DFT results

At the r2SCAN+rVV10 level, GaCuSi₂P₄ in I4̄2m shows a mean atomic volume of 18 Å³ per atom.
At the r2SCAN meta-GGA level, AgHTe in P213 shows a computed Eg (direct) of 1.56 eV.
According to HSE06 hybrid DFT, BiLiO₂ in Ibam has a computed band gap Eg of 3.3 eV.
At the r2SCAN meta-GGA level, CoNiKSe₂ in I4̄m2 shows a Fermi-level spin polarization magnitude of 0.0 %.
According to r2SCAN+U, Mn₃CdO₄ in P4̄3m has a largest local moment of 4.04 μ_B, a magnetization of 0.00 T and a ferromagnetic stabilization energy relative to the lowest competing magnetic order of -100 meV per magnetic atom.
According to r2SCAN meta-GGA, ReWScBa₄O₁₂ in R3m has a crystallographic density Dx of 7.17 g/cm^3 and an E_coh per atom of 6.20 eV per atom.
According to DFT (PBE), Os₃WY₂ in P6₃/mmc has a formation energy per atom of -0.3 eV per atom.
According to r2SCAN meta-GGA, YKP₂O₆ in P3̄1c has a crystallographic density Dx of 3.16 g/cm^3, an energy relative to the most stable decomposition products of 52 meV per atom and an E_coh per atom of 5.69 eV per atom.
According to r2SCAN+rVV10, UCsSe₃ in Pm3̄m has a computed Eg (direct) of 0.62 eV.
According to r2SCAN meta-GGA, Rh3BeCd in Pm-3m has a magnetic moment per atom of 0.0 μ_B/atom.
According to a study of an altermagnet's splitting in HSE06 (with r2SCAN+U's k-mesh correction), Fe₃O₂F₅ in C2 (remark: from a coarse k-mesh) has a mean AM spin splitting at the HSE06 level of 0.064 eV.
At the r2SCAN meta-GGA level, Al₄CoScSi in P4/mmm shows a crystallographic density Dx of 3.68 g/cm^3, an E_coh per atom of 4.41 eV per atom and a Fermi-level density of states of 0.263 per eV per atom.
At the r2SCAN+U level, manganous oxide in P6₃/mmc shows a crystallographic density Dx of 5.35 g/cm^3 and an energy relative to the most stable decomposition products of 56 meV per atom. When MnO (Fm-3m) is measured, the density is 5.43 g/cm³ (293 K).
At the r2SCAN+rVV10 level, Rb₄I₃Br in Pm3̄m shows a crystallographic density Dx of 3.56 g/cm^3, an energy relative to the most stable decomposition products of 13 meV per atom and an E_coh per atom of 2.91 eV per atom.
At the r2SCAN meta-GGA level, Ni₃Mg₅Sb in P1 shows a Ni d bandwidth Wd (middle 80% of filled states) of 1.96 eV.
At the DFT (PBE) level, Au₃Zr₃Hf₂B in P6₃/mcm shows a magnetic moment per atom of 0.0 μ_B/atom.